Formula  Symmetry  System  Theory  Remark  Result
Be4 O5 Sr1  Pnna  -  HSE06  -  theoretical energy band gap 6.32 eV
Ba5 Ge12 Mg19  P-62m  -  HSE06  -  theoretical energy band gap 0.00 eV
chalcopyrite BeSiSb2  I-42d  -  HSE06+D3  -  magnetic moment 0.00 μ_B/atom
Al14 Au1 Pt3 Ti2  P4mm  He_i  r2SCAN  in a cell of 40 atoms  binding energy of an extra helium atom to the host lattice -1.21 eV; V(host + one He atom) − V(host) 3.7 Å³
Cu1 Mn1 O4 V1  P-1  -  r2SCAN+U  -  magnetic moment 0.00 μ_B/atom
ScAg3Hg2  C2/m  -  r2SCAN  -  cell volume per atom 19.2 A^3/atom
Ba1 Mo1 O6 Rb1 Sc1  F-43m  -  r2SCAN  -  ρ 5.66 g cm⁻³; energy above the lowest-energy combination of other phases 72 meV atom⁻¹; E_coh per atom 5.79 eV/atom
ordered W1.5Mo1.5Ga  P4mm  -  r2SCAN  -  ρ 13.11 g cm⁻³; energy above the lowest-energy combination of other phases 99 meV atom⁻¹; E_coh per atom 5.82 eV/atom; electronic density of states at the Fermi level N(EF) 0.65 per eV per atom